DFT results

* Si-terminated hexagonal MoSi2(10-11) with Rh in place of one Si atom 2.7 Å below the surface: rev-vdW-DF2 (remark: this method missed its lab check on pure metals) substitutional energy of Rh at the Si site (μ_Rh and μ_Si from the pure solids) 0.87 eV, energy of the impurity at this site relative to the same kind of site 4.5 Å deep (negative means more stable here) -0.52 eV
* W in place of one Ti atom 1.0 Å below the Si-terminated C49-TiSi2(021) surface, axes a < c < b: rev-vdW-DF2 (remark: this method missed its lab check on pure metals; the real surface would probably be partly covered by its own adatoms) substitutional energy of W at the Ti site (μ_W and μ_Ti from the pure solids) 1.18 eV, energy of the impurity at this site relative to the same kind of site 4.5 Å deep (negative means more stable here) -0.37 eV
* K at an Ni site in a-Ni50Ta50, averaged over the different sites: DFT-r2SCAN (remark: not checked against measurements; a learned potential made the glass; only 2 sites gave a value) E_f of the substitutional defect relative to bulk K and bulk Ni 6.40 eV
* Nb substituting for one Al atom in the top layer of Al/Ru-terminated RuAl(110): rev-vdW-DF2 (remark: this method missed its lab check on pure metals) substitutional energy of Nb at the Al site (μ_Nb and μ_Al from the pure solids) 0.13 eV, energy of the impurity at this site relative to the same kind of site 4.2 Å deep (negative means more stable here) 0.32 eV
* TiSi(210) slab with one Hf atom substituted at the Ti site 5.1 Å below its Si/Ti-terminated surface, axes b < c < a: rev-vdW-DF2 (remark: this method missed its lab check on pure metals) substitutional energy of Hf at the Ti site (μ_Hf and μ_Ti from the pure solids) 0.11 eV
* CoSi(100) slab with one Rh atom substituted at the Si site 4.4 Å below its Co/Si-terminated surface: BEEF-vdW on rescaled rev-vdW-DF2 geometries (remark: the same calculation in rev-vdW-DF2 missed its lab check on pure metals; the clean slab may be magnetic) substitutional energy of Rh at the Si site (μ_Rh and μ_Si from the pure solids) 2.19 eV
* Pt on Ta's site in amorphous Ni50Ta50, mean over sites: RPBE on r2SCAN geometries (remark: not checked against measurements; a learned potential made the glass; only 2 sites gave a value) E_f of the substitutional defect relative to bulk Pt and bulk Ta -1.13 eV
* substitutional Ir at a lattice site 0.7 Å below the stepped Mo(321) surface: BEEF-vdW on rescaled rev-vdW-DF2 geometries (remark: the same calculation in rev-vdW-DF2 missed its lab check on pure metals) substitutional energy of Ir at the Mo site (μ_Ir and μ_Mo from the pure solids) -0.46 eV, energy of the impurity at this site relative to the same kind of site 4.0 Å deep (negative means more stable here) -0.71 eV
* B in place of one Ni atom in the top plane of the ferromagnetic Ni(111) surface: BEEF-vdW on rescaled rev-vdW-DF2 geometries (remark: the same calculation in rev-vdW-DF2 missed its lab check on pure metals) formation energy of substitutional B on the Ni site relative to BH3(g) − 3/2 H2(g) and ferromagnetic Ni(s) -0.50 eV, energy of the impurity at this site relative to the same kind of site 4.0 Å deep (negative means more stable here) -0.44 eV
* TiN(100) with Ga in place of one N atom 2.1 Å below the surface: RPBE on rescaled rev-vdW-DF2 geometries (remark: the same calculation in rev-vdW-DF2 missed its lab check on pure metals; run without spin, though it may be magnetic) substitutional formation energy of Ga on the N site, referenced to GaH3(g) − 3/2 H2 for Ga and NH3(g) − 3/2 H2 for N 4.62 eV, energy of the impurity at this site relative to the same kind of site 4.3 Å deep (negative means more stable here) -0.24 eV
* substitutional Sc at a lattice site 0.7 Å below the stepped Rh(211) surface: BEEF-vdW on rescaled rev-vdW-DF2 geometries (remark: the same calculation in rev-vdW-DF2 missed its lab check on pure metals) substitutional energy of Sc at the Rh site (μ_Sc and μ_Rh from the pure solids) -2.72 eV, energy of the impurity at this site relative to the same kind of site 4.5 Å deep (negative means more stable here) -0.75 eV
* P on Ta's site in amorphous Ta50Si20N30, mean over sites: PBEsol on r2SCAN geometries (remark: not checked against measurements; a learned potential made the glass) E_f of the substitutional defect relative to bulk P and bulk Ta 1.60 eV
* Pt on Ti's site in amorphous Ti35Al15N50, mean over sites: RPBE on r2SCAN geometries (remark: not checked against measurements; a learned potential made the glass) E_f of the substitutional defect relative to bulk Pt and bulk Ti 2.90 eV
* single Rh-for-Cu substitution in the uppermost atomic plane of Cu(100): RPBE on rescaled rev-vdW-DF2 geometries (remark: the same calculation in rev-vdW-DF2 missed its lab check on pure metals) substitutional energy of Rh at the Cu site (μ_Rh and μ_Cu from the pure solids) 0.42 eV, energy of the impurity at this site relative to the same kind of site 5.4 Å deep (negative means more stable here) 0.47 eV
* N-terminated ε-TaN(10-11) with one Ta atom 0.9 Å below the surface replaced by Ni: rev-vdW-DF2 (remark: this method missed its lab check on pure metals; a host atom moved far off its site) ΔE_subst with ferromagnetic Ni(s) as source and Ta(s) as sink 2.10 eV, energy of the impurity at this site relative to the same kind of site 3.3 Å deep (negative means more stable here) -1.08 eV
* Pd in place of one Ni atom 3.8 Å below the Si-terminated NiSi2(111) surface: BEEF-vdW on rescaled rev-vdW-DF2 geometries (remark: the same calculation in rev-vdW-DF2 missed its lab check on pure metals) formation energy of substitutional Pd on the Ni site, referenced to solid Pd and ferromagnetic solid Ni 0.79 eV
* Ti at an Ta site in a-Ir45Ta55, averaged over the different sites: DFT-r2SCAN (remark: not checked against measurements; a learned potential made the glass; only 2 sites gave a value) E_f of the substitutional defect relative to bulk Ti and bulk Ta -0.48 eV
* Mg at an Ru site in a-Ru70Ta30, averaged over the different sites: RPBE on r2SCAN geometries (remark: not checked against measurements; a learned potential made the glass) E_f of the substitutional defect relative to bulk Mg and bulk Ru 0.72 eV
* Cu-site V in amorphous Cu50Ta50, averaged over the different sites: DFT-r2SCAN (remark: not checked against measurements; a learned potential made the glass; only 2 sites gave a value) E_f of the substitutional defect relative to bulk V and bulk Cu 0.18 eV
* Nb_Al defect 2.2 Å beneath the Al/Rh-terminated (110) surface of RhAl: rev-vdW-DF2 (remark: this method missed its lab check on pure metals) substitutional energy of Nb at the Al site (μ_Nb and μ_Al from the pure solids) 1.31 eV, energy of the impurity at this site relative to the same kind of site 4.3 Å deep (negative means more stable here) -0.48 eV
* Ti in place of one Si atom 5.3 Å below the Si-terminated ZrSi2(021) surface, axes c < a < b, Ti relaxes off the site: BEEF-vdW on rescaled rev-vdW-DF2 geometries (remark: the same calculation in rev-vdW-DF2 missed its lab check on pure metals) substitutional energy of Ti at the Si site (μ_Ti and μ_Si from the pure solids) 1.85 eV
* single Ir-for-Al substitution in the terminating Al plane of NiAl(100): BEEF-vdW on rescaled rev-vdW-DF2 geometries (remark: the same calculation in rev-vdW-DF2 missed its lab check on pure metals; the clean slab may be magnetic) substitutional energy of Ir at the Al site (μ_Ir and μ_Al from the pure solids) -0.04 eV
* H substituting for one Ir atom at a depth of 0.6 Å in Si-terminated IrSi(011), b < a < c, H at a side of the vacated site, vacancy formation included: rev-vdW-DF2 (remark: this method missed its lab check on pure metals; metastable, as the impurity lies lower away from the site) E_subst(H_Ir) relative to ½ H2(g) and Ir(s) 1.57 eV, energy of the impurity at this site relative to the same kind of site 3.5 Å deep (negative means more stable here) 0.05 eV
* Sb at an Ta site in a-Ta50N32O18, averaged over the different sites: DFT-r2SCAN (remark: not checked against measurements; a learned potential made the glass) E_f of the substitutional defect relative to bulk Sb and bulk Ta 3.07 eV
* substitutional Rh at a site 4.6 Å below the W(100) surface: r2SCAN+rVV10 on rescaled rev-vdW-DF2 geometries (remark: the same calculation in rev-vdW-DF2 missed its lab check on pure metals) substitutional energy of Rh at the W site (μ_Rh and μ_W from the pure solids) 0.81 eV
* B at an Mo site in a-MoN, averaged over the different sites: DFT-r2SCAN (remark: not checked against measurements; a learned potential made the glass; the glass settled further at some sites) E_f of the substitutional defect relative to bulk B and bulk Mo 0.92 eV
* Bi at an Ni site in a-Ni50Ta50, averaged over the different sites: DFT-r2SCAN (remark: not checked against measurements; a learned potential made the glass; only 2 sites gave a value) E_f of the substitutional defect relative to bulk Bi and bulk Ni 2.56 eV
* substitutional Pd on one Si site 3.2 Å below the Si-terminated Mo3Si(110) surface: r2SCAN+rVV10 on rescaled rev-vdW-DF2 geometries (remark: the same calculation in rev-vdW-DF2 missed its lab check on pure metals) substitutional energy of Pd at the Si site (μ_Pd and μ_Si from the pure solids) 1.51 eV
* V on Mo's site in amorphous Mo2C, mean over sites: RPBE on r2SCAN geometries (remark: not checked against measurements; a learned potential made the glass) E_f of the substitutional defect relative to bulk V and bulk Mo -0.63 eV
* Ir_Ni defect 0.1 Å beneath the Ni/Si-terminated (010) surface of NiSi, indexed with b < a < c: r2SCAN+rVV10 on rescaled rev-vdW-DF2 geometries (remark: the same calculation in rev-vdW-DF2 missed its lab check on pure metals) formation energy of substitutional Ir on the Ni site, referenced to solid Ir and ferromagnetic solid Ni -0.19 eV, energy of the impurity at this site relative to the same kind of site 5.0 Å deep (negative means more stable here) 0.24 eV
* S in place of one Ti atom 2.2 Å below the Ti(0001) surface: r2SCAN+rVV10 on rescaled rev-vdW-DF2 geometries (remark: the same calculation in rev-vdW-DF2 missed its lab check on pure metals; magnetic, but relaxed without spin; a whole plane shifted sideways, so it may depend on the slab's size) ΔE for host + H2S(g) → host with S replacing one Ti + H2(g) + Ti(s) -1.80 eV, energy of the impurity at this site relative to the same kind of site 4.5 Å deep (negative means more stable here) -0.45 eV
* Na at an Zr site in a-Cu50Zr50, averaged over the different sites: PBEsol on r2SCAN geometries (remark: not checked against measurements; a learned potential made the glass; only 1 site gave a value) E_f of the substitutional defect relative to bulk Na and bulk Zr 1.72 eV